NbBTe in R-3m; HSE06+D3(BJ); lowest zone-center optical phonon frequency (negative if imaginary) 89.36 cm⁻¹
NiAs-type BaO; rigid-ion Morse (force field); volume 20.9 Å³ per atom
MoMn4 in I4/m; PBEsol+SOC (remark: doubtful); computed E_gap 0.00 eV
Mg3PBr3 in Pm-3m; PBEsol; formation enthalpy -1.21 eV per atom